Q: What does r²SCAN give for tetragonal MoIr2Cu (I4/mmm)?
A: The elastic constant C13 is 249.3 GPa, the elastic constant C33 is 442.8 GPa, the elastic constant C44 is 151.1 GPa, the Poisson's ratio (Hill average) is 0.317, the longitudinal speed of sound in a polycrystal is 5.396 km/s and the transverse speed of sound in a polycrystal is 2.795 km/s.

Q: What does PBEsol give for Ag3TaSSe3 (R3m)?
A: The elastic constant C13 is 21.28 GPa, the elastic constant C33 is 40.66 GPa, the elastic constant C44 is 17.68 GPa, the Poisson's ratio (Hill average) is 0.295, the longitudinal speed of sound in a polycrystal is 2.740 km/s and the transverse speed of sound in a polycrystal is 1.477 km/s.

Q: What does PBEsol give for MgVCl6 (R-3)?
A: The elastic constant C13 is 20.07 GPa, the elastic constant C33 is 68.50 GPa, the elastic constant C44 is 25.59 GPa, the largest spin moment on one atom is 1.018 μB, the Poisson's ratio (Hill average) is 0.207 and the longitudinal speed of sound in a polycrystal is 4.543 km/s.

Task: estimate the PBEsol result for trigonal B6NP5 (P3m1).
Answer: elastic constant C13 53.88 GPa, elastic constant C33 465.7 GPa, elastic constant C44 144.7 GPa, Poisson's ratio (Hill average) 0.195, Vickers hardness (empirical estimate) 21.02 GPa and longitudinal speed of sound in a polycrystal 10.99 km/s

Q: What does PBEsol give for Ti2MoAu (P4/mmm)?
A: The elastic constant C13 is 125.2 GPa, the elastic constant C33 is 256.4 GPa, the elastic constant C44 is 34.93 GPa, the Poisson's ratio (Hill average) is 0.375, the longitudinal speed of sound in a polycrystal is 4.838 km/s and the transverse speed of sound in a polycrystal is 2.165 km/s.

Task: estimate the HSE06 result for hexagonal Ba2AgCuSb2 (P-6m2).
Answer: elastic constant C13 21.59 GPa, elastic constant C33 60.25 GPa, elastic constant C44 26.86 GPa, Poisson's ratio (Hill average) 0.221, longitudinal speed of sound in a polycrystal 3.655 km/s and transverse speed of sound in a polycrystal 2.188 km/s

Q: What does HSE06 give for tetragonal TaGeAs (I4mm)?
A: The elastic constant C13 is 81.34 GPa, the elastic constant C33 is 312.5 GPa, the elastic constant C44 is 112.0 GPa, the Poisson's ratio (Hill average) is 0.219, the longitudinal speed of sound in a polycrystal is 5.208 km/s and the transverse speed of sound in a polycrystal is 3.124 km/s.

Q: What does PBEsol give for K2CdGeCl6 (R3)?
A: The elastic constant C13 is 23.80 GPa, the elastic constant C33 is 30.33 GPa, the elastic constant C44 is 6.98 GPa, the Poisson's ratio (Hill average) is 0.383, the longitudinal speed of sound in a polycrystal is 3.701 km/s and the transverse speed of sound in a polycrystal is 1.612 km/s.

Q: What does rVV10 give for Hf3TeSe8 (R-3m)?
A: The elastic constant C13 is 12.12 GPa, the elastic constant C33 is 37.24 GPa, the elastic constant C44 is 5.20 GPa and the Poisson's ratio (Hill average) is 0.288.

Q: What does HSE06 give for hexagonal NbRuGe (P-6m2)?
A: The elastic constant C13 is 96.39 GPa, the elastic constant C33 is 424.6 GPa, the elastic constant C44 is 72.03 GPa, the Poisson's ratio (Hill average) is 0.315, the longitudinal speed of sound in a polycrystal is 6.142 km/s and the transverse speed of sound in a polycrystal is 3.193 km/s.

Q: What does HSE06 give for rhombohedral Ba2AgP (R-3m)?
A: The elastic constant C13 is 12.85 GPa, the elastic constant C33 is 28.24 GPa, the elastic constant C44 is 12.28 GPa, the Poisson's ratio (Hill average) is 0.258, the longitudinal speed of sound in a polycrystal is 2.899 km/s and the transverse speed of sound in a polycrystal is 1.656 km/s.

Q: What does PBEsol give for tetragonal Pd2AgAl (P4/mmm)?
A: The elastic constant C13 is 138.9 GPa, the elastic constant C33 is 192.6 GPa, the elastic constant C44 is 80.68 GPa, the Drude plasma energy (mean over directions) is 6.813 eV, the Drude plasma energy (in the basal plane) is 6.206 eV and the Drude plasma energy (along c) is 7.888 eV.

Q: What does PBEsol give for LaTeF (P-6m2)?
A: The elastic constant C13 is 39.76 GPa, the elastic constant C33 is 123.8 GPa, the elastic constant C44 is 42.45 GPa, the Poisson's ratio (Hill average) is 0.274, the longitudinal speed of sound in a polycrystal is 4.399 km/s and the transverse speed of sound in a polycrystal is 2.453 km/s.

Q: What does HISS give for SrZnO2 (P3121)?
A: The elastic constant C13 is 76.33 GPa, the elastic constant C33 is 145.7 GPa, the elastic constant C44 is 38.24 GPa, the Poisson's ratio (Hill average) is 0.347, the longitudinal speed of sound in a polycrystal is 5.532 km/s and the transverse speed of sound in a polycrystal is 2.675 km/s.

Task: estimate the PBEsol result for rhombohedral Y2ScAlS6 (R3).
Answer: elastic constant C13 54.12 GPa, elastic constant C33 93.65 GPa, elastic constant C44 33.57 GPa, Poisson's ratio (Hill average) 0.334, longitudinal speed of sound in a polycrystal 5.797 km/s and transverse speed of sound in a polycrystal 2.891 km/s

Task: estimate the PBEsol result for tetragonal ZrWMo (I4mm).
Answer: elastic constant C13 124.8 GPa, elastic constant C33 312.4 GPa, elastic constant C44 82.88 GPa, Drude plasma energy (mean over directions) 6.027 eV, Drude plasma energy (in the basal plane) 6.651 eV and Drude plasma energy (along c) 4.529 eV

Q: What does PBEsol give for rhombohedral RbK4AgSb2 (R-3m)?
A: The elastic constant C13 is 5.10 GPa, the elastic constant C33 is 38.79 GPa, the elastic constant C44 is 2.26 GPa and the Poisson's ratio (Hill average) is 0.332.

Task: estimate the PBEsol result for tetragonal SrZrPd2 (P4/mmm).
Answer: elastic constant C13 48.31 GPa, elastic constant C33 133.4 GPa, elastic constant C44 24.39 GPa, Drude plasma energy (mean over directions) 4.197 eV, Drude plasma energy (in the basal plane) 4.572 eV and Drude plasma energy (along c) 3.322 eV

Q: What does PBEsol give for tetragonal NbW3 (P4/mmm)?
A: The elastic constant C13 is 185.0 GPa, the elastic constant C33 is 477.2 GPa, the elastic constant C44 is 116.5 GPa, the Drude plasma energy (mean over directions) is 7.430 eV, the Drude plasma energy (in the basal plane) is 7.417 eV and the Drude plasma energy (along c) is 7.455 eV.

Task: estimate the PBEsol result for BaGaAlTe4 (P4/nbm).
Answer: elastic constant C13 14.83 GPa, elastic constant C33 59.83 GPa, elastic constant C44 14.53 GPa, Poisson's ratio (Hill average) 0.260, longitudinal speed of sound in a polycrystal 2.889 km/s and transverse speed of sound in a polycrystal 1.646 km/s

Task: estimate the PBEsol result for rhombohedral CaPbTe2 (R-3m).
Answer: elastic constant C13 33.14 GPa, elastic constant C33 64.34 GPa, elastic constant C44 37.11 GPa, Poisson's ratio (Hill average) 0.263, longitudinal speed of sound in a polycrystal 3.408 km/s and transverse speed of sound in a polycrystal 1.933 km/s

Q: What does PBEsol give for tetragonal TiV2Mn3 (P4/mmm)?
A: The elastic constant C13 is 120.6 GPa, the elastic constant C33 is 444.8 GPa, the elastic constant C44 is 74.63 GPa, the largest spin moment on one atom is 0.377 μB, the Poisson's ratio (Hill average) is 0.304 and the longitudinal speed of sound in a polycrystal is 7.128 km/s.

Q: What does PBEsol give for rhombohedral SrLa2SnO6 (R-3)?
A: The elastic constant C13 is 38.73 GPa, the elastic constant C33 is 137.8 GPa, the elastic constant C44 is 38.08 GPa, the Poisson's ratio (Hill average) is 0.283, the longitudinal speed of sound in a polycrystal is 5.036 km/s and the transverse speed of sound in a polycrystal is 2.770 km/s.

Task: estimate the PBEsol result for Li2MgZnN2 (R3m).
Answer: elastic constant C13 63.99 GPa, elastic constant C33 203.0 GPa, elastic constant C44 103.5 GPa, Poisson's ratio (Hill average) 0.192, longitudinal speed of sound in a polycrystal 7.843 km/s and transverse speed of sound in a polycrystal 4.845 km/s

Task: estimate the PBEsol result for tetragonal TiZr2Al (I4/mmm).
Answer: elastic constant C13 80.00 GPa, elastic constant C33 155.8 GPa, elastic constant C44 76.53 GPa, Drude plasma energy (mean over directions) 4.048 eV, Drude plasma energy (in the basal plane) 4.501 eV and Drude plasma energy (along c) 2.940 eV

Task: estimate the PBEsol result for tetragonal Ta2W2Co (I4/mmm) (remark: not the ground state).
Answer: elastic constant C13 176.2 GPa, elastic constant C33 335.8 GPa, elastic constant C44 86.69 GPa, largest spin moment on one atom 0.524 μB, Poisson's ratio (Hill average) 0.343 and longitudinal speed of sound in a polycrystal 4.621 km/s

Task: estimate the PBEsol result for rhombohedral MgGa2As2O7 (R32).
Answer: elastic constant C13 16.91 GPa, elastic constant C33 96.97 GPa, elastic constant C44 1.20 GPa and Poisson's ratio (Hill average) 0.411

Task: estimate the PBEsol result for tetragonal YInCu (I4mm).
Answer: elastic constant C13 59.24 GPa, elastic constant C33 127.0 GPa, elastic constant C44 45.88 GPa, Drude plasma energy (mean over directions) 5.033 eV, Drude plasma energy (in the basal plane) 5.337 eV and Drude plasma energy (along c) 4.362 eV

Task: estimate the HSE06 result for tetragonal Ca2PtPd (P4/mmm).
Answer: elastic constant C13 49.07 GPa, elastic constant C33 77.31 GPa, elastic constant C44 26.96 GPa, Poisson's ratio (Hill average) 0.319, longitudinal speed of sound in a polycrystal 3.665 km/s and transverse speed of sound in a polycrystal 1.888 km/s

Q: What does HSE06 give for NbZn2 (P6/mmm)?
A: The elastic constant C13 is 80.09 GPa, the elastic constant C33 is 271.6 GPa, the elastic constant C44 is 111.9 GPa, the Poisson's ratio (Hill average) is 0.209, the longitudinal speed of sound in a polycrystal is 5.876 km/s and the transverse speed of sound in a polycrystal is 3.563 km/s.

Task: estimate the PBEsol result for rhombohedral Zn2Cd3S3Se2 (R3m).
Answer: elastic constant C13 42.97 GPa, elastic constant C33 113.7 GPa, elastic constant C44 16.66 GPa, Poisson's ratio (Hill average) 0.351, longitudinal speed of sound in a polycrystal 4.154 km/s and transverse speed of sound in a polycrystal 1.989 km/s

Q: What does PBEsol give for trigonal SrCaLi2P2 (P-3m1)?
A: The elastic constant C13 is 28.22 GPa, the elastic constant C33 is 69.55 GPa, the elastic constant C44 is 42.96 GPa, the Poisson's ratio (Hill average) is 0.183, the longitudinal speed of sound in a polycrystal is 6.069 km/s and the transverse speed of sound in a polycrystal is 3.779 km/s.